Computed values

Within an estimate of the branch point (r2SCAN), zinc-blende GeSi is found to have a branch-point energy E_BP above the valence-band edge of -0.17 eV.